{"compound": "Fr₂CsK₃Cl₆", "space_group": "C2/m, monoclinic", "method": "DFT (r2SCAN)", "electron effective mass [m_e]": 0.42}
{"compound": "Ti₄NbWAl₆", "space_group": "C2/m, monoclinic", "method": "DFT (r2SCAN)", "lattice constant a [Å]": 7.901, "lattice constant b [Å]": 8.195, "lattice constant c [Å]": 6.215, "density [g/cm³]": 5.484, "mean distance to the nearest neighbour [Å]": 2.767, "β of the conventional cell [°]": 108.5}